| Crystal | Space group | Theory | Magnetic moment [μB per atom] |
|---|---|---|---|
| Ni2CeGeP | I4mm, tetragonal | DFT-r2SCAN | 0.00 |
| Co3Pt2O6(OH)4 | P-1 | DFT-r2SCAN | 0.00 |
| RuNi2Ta2 | I4/mmm, tetragonal | DFT-r2SCAN | 0.00 |
| Sn2Mn4Th | P42/mnm, tetragonal | DFT-r2SCAN | 0.00 |
| BaSO4 | Fm-3m, cubic | DFT-HSE06 | 0.00 |
| AuBa2LiSb2 | P-6m2, hexagonal | r2SCAN+rVV10 | 0.00 |
| Cs2GeS4 | C2/m, monoclinic | r2SCAN+rVV10 | 0.00 |
| Hf3In4O12 | R3, rhombohedral | DFT-PBE | 0.00 |
| CuZnBS3 | Cc | HSEsol | 0.00 |
| BaGe2As2 | P42mc, tetragonal | DFT-r2SCAN | 0.00 |
| InPtHfLi | F-43m, cubic | DFT-PBE | 0.00 |
| CaF2·5H2O | P1 | DFT-r2SCAN | 0.00 |